formula, space group, system, method, remark, γ_surf [J m⁻²], lab value
ScGe(001) surface, I4₁/amd, 10.0 Å slab, HSE06, doubtful: it includes the strain energy of another functional's geometry, 1.07, -
SrCaZn2Sn2, P3m1, "(11-20) surface, 4.7 Å film", vdW-DF2, doubtful: it includes the strain energy of another functional's geometry, 0.73, -
BaLa₈Ir₄(110) surface, C2/m, 8.2 Å slab, vdW-DF2, doubtful: it includes the strain energy of another functional's geometry, 0.94, -
Pb₄CdTe₅(100) surface, C2/m, 7.7 Å slab, r2SCAN+SOC, doubtful: it includes the strain energy of another functional's geometry, 0.34, -
Nb₃Rh(110) surface, Fm3̄m, 6.8 Å slab, BEEF-vdW, doubtful: it includes the strain energy of another functional's geometry, 2.37, -
cubic ZnTe(110) surface, -, 12.8 Å slab, optB86b-vdW, doubtful: it includes the strain energy of another functional's geometry, 0.42, "surface energy = 0.56 J/m² ((110) face, fracture energy, fracture experiments)"
Na₃CrO₄(100) surface, I4̄2m, 5.0 Å slab, PBEsol, -, 0.64, -
Ca₄Ag₂Ga(101̄1) surface, R3̄m, 4.4 Å slab, r²SCAN, -, 0.68, -
Ba4AgIn, P4/mmm, "(101) surface, 7.9 Å film", PBEsol, -, 0.42, -
Ti3In2Se6, C2/m, "(010) surface, 5.3 Å film", GAM, doubtful: it includes the strain energy of another functional's geometry, 0.24, -
Ag₂Pd₃Sn(010) surface, C2/m, 4.2 Å slab, PET-OMAD-S (machine-learned potential), -, 1.31, -
KIrF₆(112̄0) surface, R3̄m, 7.6 Å slab, LDA, doubtful: it includes the strain energy of another functional's geometry, 0.24, -